Calculated properties

transition-state theory on r²SCAN+rVV10 run on hydrogenated a-SiCN containing 39 atom % H (Si36N22C28H54 supercell), reaction Si-H + HCl → Si-Cl + H2 of one molecule with one Si-H bond, at one 1.5 Å bond picked for a low product, with the attacked Si bonded to 1 H, 1 N and 2 C, and the leaving H to 1 Si (remark: not checked against measurements; the glass is a bond-switching model; no tunnelling or back reaction) finished: decadic logarithm of the kinetic prefactor in s⁻¹ with the zero-point vibrational term at 900 °C = 11.5